Simulation summary

Formula	Case	Functional	Remark	Result
the aqueous cleavage of the Ta-O bond of TaO(OH)2-OTaO(OH)2 (a cluster model of Ta2O5) by water (helped by NH3)	3 further explicit waters, etchant at 1 mol/L, hydrolysis	PBE0-D3(BJ)/SMD//B3LYP-D4	this method missed its lab check; the change with temperature is unreliable; rough, as its top isn't a saddle; the metal has fewer neighbors than in many solids, so may react far more easily than its film; the metal may hold too few waters; ωB97M-V's barriers on metals are below measured ones; forms with a further bridge, which can be much lower, were left out	lg(k/s⁻¹) per bond from Eyring theory at 80 °C and c(etchant) = 1 mol/L 3.9
amorphous Ga2O3 (a-Ga2O3)	Ga atom (bonded to 5 O; 3.74 Å from the defect) at interstitial H (charge -1; as H on metal; nearest metals Ga at 1.6 Å, Ga at 2.3 Å, Ga at 3.0 Å, Ga at 3.1 Å and Ga at 3.2 Å)	LAK on r2SCAN geometries	such values missed their lab check; a learned potential made the glass; usually not the lowest form at this charge	⁷¹Ga quadrupolar coupling constant C_Q -15.8 MHz